Calculated properties

formula & symmetry & system & theory & remark & result \\
\hline
Sn$_2$HgS$_3$ & I4/mmm, #139 & neutral sulfur antisite on the tin site (SSn), 30-atom cell & DFT (r2SCAN) & - & average displacement of first-nearest-neighbor atoms away from the defect site 0.076 Å; maximum atomic displacement in the host lattice 0.409 Å \\
Ti3Ru4Al & Pmmm & - & DFT (r2SCAN) & - & a-axis lattice constant 3.056 Å; lattice constant b 4.295 Å; lattice constant c 8.606 Å \\
Mg$_5$Sc$_6$Al & Cmmm, #65 & neutral hydrogen interstitial (H$_{\mathrm{i}}$), 36-atom cell & DFT (r2SCAN) & - & average DOS within approximately ±0.4 eV of the Fermi level 0.839 states/eV per atom \\
Hg$_2$Zn$_6$S$_6$TeSe & Pm, #6 & - & MACE-MPA-0+D3(BJ) (machine-learned potential) & - & transverse elastic wave velocity in the polycrystal 1.805 km/s; θ$_D$ from elastic constants 216.4 K \\
Ru$_2$Ni$_3$Al$_5$ & Cmmm, #65 & - & DFT (r2SCAN) & - & average DOS within approximately ±0.2 eV of the Fermi level 0.448 states/eV per atom \\
MnFe$_3$Ni$_2$ & P4mm, #99 & (110) surface, 4.0 Å film & HSE12s & - & average DOS within approximately ±0.2 eV of the Fermi level 0.340 states/eV per atom; electron spin polarization in an energy window around E$_F$ -30.69 %; maximum spin magnetic moment on a single atom 4.199 μB \\
Sn$_2$GeTe$_4$ & C2/m, #12 & - & DFT (LDA) & - & average DOS within approximately ±0.4 eV of the Fermi level 0.386 states/eV per atom; G$_{Hill}$ 16.05 GPa; isotropic Young's modulus in the Voigt–Reuss–Hill (VRH) scheme 42.49 GPa; Poisson's ratio from the Hill-averaged bulk and shear moduli 0.324; longitudinal wave velocity of the polycrystalline aggregate 3.074 km/s; transverse elastic wave velocity in the polycrystal 1.569 km/s \\
Sr2Bi2O7 & Imma & Ti substituting for Bi (site 1 of 2), 1 in 8 & r2SCAN+D3(BJ) & - & cell spin magnetic moment 1 μB; maximum spin magnetic moment on a single atom 0.769 μB \\
Ti$_3$RePd$_{10}$Cu$_2$ & Pmmm, #47 & - & BEEF-vdW & - & average DOS within approximately ±0.4 eV of the Fermi level 1.026 states/eV per atom; electron spin polarization in an energy window around E$_F$ 18.83 %; maximum spin magnetic moment on a single atom 2.065 μB \\
KNaMoO2F4 & P4/nmm & (100) surface, 9.0 Å film & DFT (PBEsol) & - & γ$_{surf}$ 0.20 J/m2 \\
PdNi$_4$Cu$_4$ & I4/mmm, #139 & (110) surface, 10.7 Å film & hybrid DFT (HSE06) & doubtful & work function φ 4.31 eV \\
FeCo$_6$Ni$_2$ & Immm, #71 & (001) surface, 10.5 Å film & DFT (r2SCAN) & - & γ$_{surf}$ 2.49 J/m2 \\
GaPSe$_4$ & P-42c, #112 & tin at the gallium position (SnGa), 1 in 4 & rVV10 & - & cell spin magnetic moment 0.920 μB; maximum spin magnetic moment on a single atom 0.116 μB \\
PtAu$_4$Ag$_4$ & I4/mmm, #139 & (001) surface, 6.2 Å film & DFT (r2SCAN) & doubtful: the k-mesh, or the interpolation on it, may be too coarse & average DOS within approximately ±0.2 eV of the Fermi level 0.314 states/eV per atom \\
Zr$_3$W$_3$N$_4$ & C2, #5 & - & v2-sregTM & - & average DOS within approximately ±0.4 eV of the Fermi level 0.453 states/eV per atom \\
LaYNiCu & Amm2, #38 & (010) surface, 5.6 Å film & DFT (r2SCAN) & - & work function φ 3.35 eV \\
Ti5VRh6 & Immm & (001) surface, 12.1 Å film & hybrid DFT (HSE06) & - & theoretical band-gap energy 0.00 eV \\
HfSSe & P2$_1$/m, #11 & - & HSEsol & - & theoretical min. direct gap 1.420 eV; median energy of optical excitations 4.902 eV \\
SrMgCu$_2$ & P6$_3$/mmc, #194 & - & DFT (LDA) & - & average DOS within approximately ±0.4 eV of the Fermi level 0.465 states/eV per atom \\
Sc$_3$Rh$_2$PdGa$_3$ & P-62m, #189 & - & hybrid DFT (HSE06) & - & theoretical band-gap energy 0.00 eV \\
Hf4PtS10 & C2/m & - & rVV10 & - & lowest zone-center optical phonon frequency (negative if imaginary) 38.46 cm^-1 \\
NaO & Cmce, #64 & (110) surface, 10.7 Å film & hybrid DFT (HSE06) & - & conduction band minimum below the vacuum level 0.98 eV \\
SrCo$_2$GeP & I4mm, #107 & - & PBEsol+DMFT & - & maximum long-time d-shell magnetic moment in the paramagnetic phase 0.121 μB; largest instantaneous d-shell moment m$_{inst}$ 1.390 μB; quasiparticle mass renormalization 1.239 \\
PdCuSn4 & Fmmm & - & HSE12 & - & average DOS within approximately ±0.4 eV of the Fermi level 0.324 states/eV per atom \\